With GGA-PBEsol, we obtain for HfFe2 (space group Fd-3m) (spins ferromagnetic) an energy of formation of -0.4 eV/atom.
Calculations on cubic CsRe2O6 (space group Fd-3m) with GGA-PBEsol yield an energy of formation of -1.7 eV/atom.
Calculations on rhombohedral In4AlAsSb4 (space group R-3m) with PET-OMAD-S (machine-learned potential) yield an energy of formation of 0.0 eV/atom.
Calculations on orthorhombic CsBaBr3 (space group Pnma) with GGA-PBE yield an energy of formation of -2.1 eV/atom.
With PET-OMat-S (machine-learned potential), we obtain for cubic MnRhNiSn (space group F-43m) an energy of formation of -0.3 eV/atom.
With PET-OMat-S (machine-learned potential), we obtain for rock-salt NbC (space group Fm-3m) an energy of formation of -0.5 eV/atom. When it is measured, the formation enthalpy is -139.8 kJ/mol (fcc, 298 K).
Calculations on tetragonal SrBaTi2O6 (space group P4/mmm) with GGA-PBE yield an energy of formation of -3.1 eV/atom.
With GGA-PBE, we obtain for cubic Fe5Mn3 (space group Im-3m) an energy of formation of 0.1 eV/atom.
With GGA-PBE, we obtain for Mn5Pd5B2 (space group I-4) an energy of formation of -0.1 eV/atom.
Calculations on rhombohedral PbVGe2 (space group R3m) with GGA-PBE (remark: not the ground state) yield an energy of formation of 0.3 eV/atom.
With optB88-vdW, we obtain for orthorhombic Mg2PbSe2S (space group Cmc21) (remark: doubtful: it includes the strain energy of another functional's geometry) an energy of formation of -1.1 eV/atom.
With DFT-LDA, we obtain for Ge3N2O3 (space group Cmc21) (remark: doubtful: it includes the strain energy of another functional's geometry) an energy of formation of -1.1 eV/atom.
Calculations on orthorhombic InCuO (space group Cmme) with revTPSS (remark: doubtful: it includes the strain energy of another functional's geometry) yield an energy of formation of -0.3 eV/atom.
Calculations on cubic TaO2 (space group Pa-3) with SevenNet-l3i5 (machine-learned potential) yield an energy of formation of -2.4 eV/atom.
Calculations on orthorhombic TmMo2Ni10 (space group Immm) with GGA-PBE yield an energy of formation of -0.2 eV/atom.
Calculations on tetragonal Bi2RuTiO6 (space group P4/mmm) with GGA-PBE (remark: doubtful: it includes the strain energy of another functional's geometry) yield an energy of formation of -1.4 eV/atom.
With GGA-PBE, we obtain for trigonal Ga2AlN2Sb (space group P3m1) an energy of formation of -0.4 eV/atom.
With vdW-DF, we obtain for orthorhombic ScB7N8 (space group Imm2) (remark: doubtful: it includes the strain energy of another functional's geometry) an energy of formation of -0.9 eV/atom.
With r²SCAN, we obtain for tetragonal Pb2ZrHfO6 (space group P4mm) (remark: doubtful: it includes the strain energy of another functional's geometry) an energy of formation of -2.8 eV/atom.
Calculations on tetragonal Cu4SbAs (space group P4mm) with PET-OMAD-S (machine-learned potential) yield an energy of formation of 0.0 eV/atom.
Calculations on tetragonal Hf2CN (space group P4/mmm) with PET-MAD-S 1.6 (machine-learned potential) yield an energy of formation of -1.6 eV/atom.
With vdW-DF, we obtain for orthorhombic Ag2Au2TeSe (space group Amm2) an energy of formation of 0.1 eV/atom.
With DFT-LDA, we obtain for trigonal Nb3VC3Si (space group P3m1) (remark: doubtful: it includes the strain energy of another functional's geometry) an energy of formation of -0.6 eV/atom.
Calculations on tetragonal FeCo2Ni (space group P4mm) with revTPSS (remark: doubtful: it includes the strain energy of another functional's geometry) yield an energy of formation of 0.0 eV/atom.